Simulation summary

1. adatom of H on free-standing monolayer ZrNCl (β): rev-vdW-DF2 (remark: depends on the cell's size; a carrier spreads over the cell; the same atoms are lower as another defect; not checked against measurements) formation enthalpy of the neutral defect with respect to H2(g) 2.06 eV
2. aqueous cleavage of the Si-H bond of SiH-H on an edge of a ten-atom cage cut from silicon and capped with H, as on a (100) face (a cluster model of silicon) by HF2⁻ with NH4⁺, 3 further explicit waters, etchant at 1 mol/L, its parts already together, associative path: LC-ωPBE-D3(BJ)/SMD//B3LYP-D4 (remark: this method missed its lab check) reactant-complex free energy at 25 °C, referenced to the free reactants 31.6 kJ mol⁻¹, free energy of activation from the separated reactants to the first transition state at 25 °C (Si–F bond formation with 2 hydrogen transfers) 78.3 kJ mol⁻¹, Gibbs free energy change for forming the intermediate adduct from the separated reactants at 25 °C 69.8 kJ mol⁻¹, free energy of the Si–H cleavage/H-transfer transition state TS2 at 25 °C relative to the reactants at infinite separation 88.6 kJ mol⁻¹, Gibbs free energy change from the separated reactants to the product complex at 25 °C -13.2 kJ mol⁻¹
3. (101) surface of α-cristobalite SiO2 with 4.9 Q³ silanols/nm², band of the O-H stretch of OH bonded to Si (2 modes per cell) at the reacting site after the step O-HfBr3* + H2O → O-HfBr2(OH)* + HBr (earlier: HfBr4 binds at O-H and loses Br as HBr), 1.6 nm² cell: PBEsol (remark: not checked against measurements; the product may have lower forms) surface-normal component of the infrared intensity per cell 5.8 km/mol
4. wurtzite GaN, Li_Ga–Ge_Ga center, net spin 2 μB at charge +1 and 1 μB at charge 0: HISS configuration coordinate displacement ΔQ for the +1/0 transition 1.96 amu^½ Å, max. atomic displacement, +1/0 0.27 Å
5. splitting of an adsorbed H2 molecule into 2 H adatoms on O-precovered Mo(321), O coverage 10.8 nm⁻², 1.11 nm² cell: optB88-vdW//rev-vdW-DF2 (remark: the same calculation in rev-vdW-DF2 missed its lab check on clean surfaces' barriers) forward activation barrier from the adsorbed reactant 0.27 eV
6. glassy Si2N2O: r2SCAN on r2SCAN+rVV10 cells (remark: a learned potential made the glass) static dielectric constant 6.30, electronic dielectric constant 3.30
7. the reaction CH3NC(CH2)N* → CH2CN* + CH3N* on Al/Cu-terminated η2-CuAl(001) (axes b < c < a): harmonic transition-state theory on optB88-vdW//rev-vdW-DF2 (remark: the same calculation in rev-vdW-DF2 missed its lab check on barriers; the barrier may be too low, as DFT didn't follow the whole path) log10 of the forward rate constant in s⁻¹ at 200 °C -0.9, log10 of the forward rate constant in s⁻¹ at 300 °C 1.8, log10 of the forward rate constant in s⁻¹ at 400 °C 3.6, log10 kb (s⁻¹ per site, unit coverages) at 300 °C 3.2
8. atomic C on the TiN(100) surface, 1.4 C atoms/nm², most stable site: rev-vdW-DF2 (remark: run without spin, though it may be magnetic) height h of C above the top atoms of the bare surface 1.13 Å, distance from the carbon atom to its nearest nitrogen neighbor 1.31 Å, Bader charge on C -0.05 e
9. amorphous ternary oxide containing indium and zinc in a mole ratio of 1 to 1, O atom (bonded to 3 In and 1 Zn; 2.44 Å from the defect) at an O vacancy with one H 2.3 Å away (charge -1; as H on metal; the missing O was bonded to 1 In and 3 Zn; the metals nearest to the vacant site are In at 1.5 Å, Zn at 1.7 Å, Zn at 1.9 Å, Zn at 2.4 Å and Zn at 3.4 Å): LAK on r2SCAN geometries (remark: such values missed their lab check; a learned potential made the glass; it may ionize in a larger cell; metals trap two of the electrons, and in HSE06 such forms are almost never as stable as charge +1; the sign means little, as η is near 1) C_Q(¹⁷O) -0.88 MHz
10. zinc-blende CdTe in F-43m, Ag on Cd's site, net spin 1 μB at charge 0 and 0 μB at charge -1: r²SCAN (remark: depends on the cell's size; this method missed its lab check) transition level ε(0/-1) measured from the VBM 0.13 eV, transition level ε(0/-1) measured down from the CBM 1.04 eV; vs experiment: CdTe (F-43m): defect level above the valence band = 107.5 meV (for Ag, acceptor on Cd site, 1s3/2 ground state), defect level above the valence band = 108 meV (for Ag, acceptor, substitutional, photoluminescence)
11. NH2/NH-terminated β-Si3N4(0001) (6.0 NH2 nm⁻², 6.0 NH nm⁻²), reaction N-H* + Ni(iPr-amd)2 → N-Ni(iPr-amd)* + HiPr-amd (first ligand exchange; iPr-amd = N,N'-diisopropylacetamidinato), 1.50 nm² cell: RPBE//r2SCAN+rVV10 (remark: not checked against measurements) adsorption energy before reaction (negative if bound) 0.49 eV, energy of reaction from isolated reactants to isolated products, at the best site identified 0.62 eV, reaction energy from separated reactants to adsorbed products, before desorption 2.46 eV
12. amorphous In-Ga-Zn oxide (In:Ga:Zn = 4:2:3), In atom (bonded to 5 O; 3.64 Å from the defect) at an O vacancy holding two H (charge 0; as two H on metals; the missing O was bonded to 1 In, 1 Ga and 2 Zn; nearest metals Ga at 1.6 Å, Zn at 1.9 Å, In at 2.5 Å, Zn at 2.7 Å and Zn at 3.4 Å): r²SCAN (remark: not checked against measurements; a learned potential made the glass; with the core hole its sign may differ) initial-state In 1s core-level binding energy shift relative to the In average in the defect-free film -0.10 eV, ΔEB(In 1s, initial state) with respect to the same site in the defect-free cell -0.41 eV
13. α-AlF3(01-12) with one added AlF3 unit, reaction Al* + F* + Hdmae(g) → Al(dmae)* + HF(g) (dmae = 2-dimethylaminoethoxide) at the added Al atom (originally bonded to 5 F), 1.92 nm² cell: r2SCAN+rVV10 (remark: not checked against measurements) reaction energy of the ligand's uptake -1.08 eV
14. C2SiTi3 in No. 194, In diffusion by exchange with a vacancy, on Si's site, paired with a vacancy of Si: RPBE on r2SCAN geometries (remark: not checked against measurements; activation energies built on it missed their lab check) in-plane migration barrier, (001) plane 0.88 eV, highest transition-state energy among the impurity hops, referenced to the ground-state impurity–vacancy complex 0.88 eV
15. diamond cubic Si, Se_Si–Ge_Si center, charge +1, spin 1/2, about C3v symmetry, nucleus: Ge with 3 Si at 2.37 to 2.38 Å and 1 Se at 2.66 Å, part of the defect and with the most spin: DD-PBE0 on HSE06 geometries (remark: probably depends on the cell's size) integrated spin magnetization in the atom's Voronoi volume 0.126 electrons
16. O_i in a-In-Ga-O (In:Ga = 1:1), at a site where it rests at charge 0 as a peroxide ion, with O bonded to Ga at 2.00 Å, In at 2.16 Å, and O bonded to In at 2.22 Å, In at 2.34 Å, In at 2.53 Å, Fermi level at the conduction band minimum, against ½O2: HISS (remark: a learned potential made the glass; not checked against measurements, and a related check on crystals missed; a single hole may be bound too weakly; one site in one model; includes a lasting rearrangement of the glass) E_form, charge state -1 0.16 eV